DFT results

Ba2SrPd4Sb3 (P-4m2); r2SCAN+rVV10; avg. Bader charge (Ba) 1.27 e; avg. Bader charge (Sr) 1.28 e; avg. Bader charge (Pd) -0.70 e; avg. Bader charge (Sb) -0.33 e
Au₃Sb₂ (C2/c); r2SCAN; avg. Bader charge (Au) -0.41 e; avg. Bader charge (Sb) 0.61 e
NbAs (P6₃/mmc); r2SCAN; avg. Bader charge (Nb) 1.18 e; avg. Bader charge (As) -1.18 e
C₁₈H₁₈Eu₂N₂O₂₂ (P1̄); r2SCAN+rVV10; avg. Bader charge (N) -1.38 e; avg. Bader charge (H) 0.47 e; avg. Bader charge (Eu) 2.24 e; avg. Bader charge (C) 0.97 e; avg. Bader charge (O) -1.26 e